1. FeIr3 [P4/mmm], +0.75% biaxial strain parallel to (001): vdW-DF-C09 magnetic moment per atom 0.00 μB/atom
2. TaW2Mo5 [I4/mmm]: DFT (r2SCAN) (remark: without LO-TO splitting) ω_max(Γ) 262 1/cm